Simulation summary

With r²SCAN, we obtain for Ni₂V₃Si (Fd3̄m) a shear modulus G of 110 GPa and an elastic modulus (E) of 278 GPa.
Calculations on Ti₅LiK₂O₁₂ (P1) with r2SCAN+U yield a mean atomic volume of 13 Å3/atom.
With r2SCAN+U, we obtain for Mn₂CaF₆ (Immm) a maximum local magnetic moment of 4.40 μB, a saturation magnetization of 0.00 T and a ferromagnetic stabilization energy relative to the lowest competing magnetic order of -6 meV per magnetic atom.
With r²SCAN, we obtain for a (011̄3) slab of CrNaTe₂ (P3̄m1) an E_surf of 0.4 J/m².
With r2SCAN+rVV10, we obtain for PbSnTe2 (R-3m) a shear modulus G of 30 GPa and an elastic modulus (E) of 73 GPa.
Calculations on MgNiFeRuO6 (R3) with HSE06 yield a maximum local magnetic moment of 3.97 μB, a saturation magnetization of 0.69 T and a ferromagnetic stabilization energy relative to the lowest competing magnetic order of -91 meV per magnetic atom.
Calculations on Li₂C₂O₄·8H₂O (P1̄) with r2SCAN+rVV10 yield a bulk modulus of 28 GPa.
Calculations on Mn₂MgB₄ (Immm) with r²SCAN yield a maximum local magnetic moment of 2.59 μB, a saturation magnetization of 0.00 T, a magnitude of the spin polarization at the Fermi level of 0.00 % and a ferromagnetic stabilization energy relative to the lowest competing magnetic order of -18.6 meV per magnetic atom.
With r2SCAN+D4, we obtain for Bi₂SbSe₃ (P3̄m1) a net magnetization of 0.0 Bohr magnetons per atom.
Calculations on Pt₃CTe (P2/m) with r2SCAN+rVV10 yield a mean atomic volume of 18 Å3/atom.
With r²SCAN, we obtain for CdBaPF (R3̄m) a bulk modulus of 58 GPa.
With r2SCAN+U, we obtain for MnBiO₃ (P2₁/c) a shear modulus G of 58 GPa and an elastic modulus (E) of 150 GPa.
With r²SCAN, we obtain for Co₂C (Pnnm) a formation energy of 0.3 eV atom⁻¹. Experiment gives Co2C (Pnnm) a formation enthalpy of 4 kcal/mol (orthorhombic, 298 K).
Calculations on TcLa₂C₂ (Pnma) with r2SCAN+DMFT at 600 K with a fixed double counting yield a proportion of states on the magnetic ions at the poorer edge of the DMFT band gap, defined as 0 if the gap is absent or set by a broad band of 0.00 %.
Calculations on ZrAu₄O₄ (R3̄m) with r²SCAN yield a density of 12.04 g/cm³, a formation energy with respect to competing phases of 370 meV per atom and a cohesive energy Ec of 4.35 eV atom⁻¹.
With r²SCAN, we obtain for GaMn₂Zr₃N (Fd3̄m) a mean atomic volume of 16 Å3/atom.